DFT results

With r2SCAN meta-GGA, we obtain for the (001) surface of Ca<sub>2</sub>MoO<sub>5</sub> (C2, No. 5) a surface energy γ of 0.63 J/m².

With r2SCAN meta-GGA, we obtain for the (130) surface of InMg (I4<sub>1</sub>/a, No. 88) a surface energy γ of 0.52 J/m².

Calculations on the (010) surface of Au<sub>7</sub>Cs<sub>3</sub> (Cmmm, No. 65) with r2SCAN+rVV10 yield a surface energy γ of 0.59 J/m².

Calculations on the (011) surface of Ac<sub>3</sub>Be<sub>4</sub>NdO<sub>10</sub> (P1, No. 1) with r2SCAN meta-GGA yield a surface energy γ of 1.20 J/m².

With r2SCAN meta-GGA, we obtain for the (113) surface of B<sub>2</sub>CrV (Amm2, No. 38) (NM calculation) a surface energy γ of 3.71 J/m².

With r2SCAN+rVV10, we obtain for the (01-13) surface of NaPrSe<sub>3</sub>Sn (P3m1, No. 156) a surface energy γ of 0.46 J/m².

With r2SCAN meta-GGA, we obtain for the (201) surface of RuBe3 (Pmma) (remark: may be polar) a surface energy γ of 2.80 J/m².

With r2SCAN meta-GGA, we obtain for the (112) surface of Mg3Sb2 (I41/acd) a surface energy γ of 0.42 J/m².

Calculations on the (101) surface of Cu<sub>2</sub>SbSe<sub>2</sub>Te (Imm2, No. 44) with r2SCAN meta-GGA yield a surface energy γ of 0.13 J/m².

Calculations on the (10-14) surface of AsNi<sub>2</sub>Sr (R-3m, No. 166) (NM calculation) with DFT (PBEsol) yield a surface energy γ of 1.02 J/m².

Calculations on the (001) surface of BiGa<sub>2</sub>KNaSb<sub>7</sub> (Pmn2<sub>1</sub>, No. 31) with r2SCAN+rVV10 yield a surface energy γ of 0.49 J/m².

With r2SCAN meta-GGA, we obtain for the (110) surface of MoSi<sub>3</sub>Tc<sub>4</sub> (I4/mcm, No. 140) a surface energy γ of 2.33 J/m².

With r2SCAN meta-GGA, we obtain for the (010) surface of O<sub>4</sub>SiTi (Cmmm, No. 65) a surface energy γ of 0.91 J/m².

With r2SCAN+rVV10, we obtain for the (110) surface of Se<sub>2</sub>Te (C2, No. 5) a surface energy γ of 0.26 J/m².

With r2SCAN meta-GGA, we obtain for the (11-1) surface of Al<sub>3</sub>Ca<sub>2</sub>Si<sub>5</sub> (Pm, No. 6) a surface energy γ of 0.71 J/m².

With r2SCAN meta-GGA, we obtain for the (010) surface of IrTa (Cmcm, No. 63) a surface energy γ of 2.10 J/m².